Calculated properties

Crystal & Case & Theory & Remark & Length of the W–H bond [angstrom] & Shortest W–W bond length [angstrom] & d$_{max}$(W–W) [angstrom] & W–Si bond length to the adsorbate [angstrom] \\
\hline
adsorbate-free W(110) & surface W atom (bonded to H and 10 W, and to Si of the adsorbate; level with the adsorbate-free surface's top heavy atom; one of 2 alike) beside reacted SiH3Cl (split into SiH3 (on W) and Cl (on W)), coverage = 0.88/nm2 & r2SCAN+rVV10 & other products may be lower & 1.85 & 2.70 & 3.24 & 2.49 \\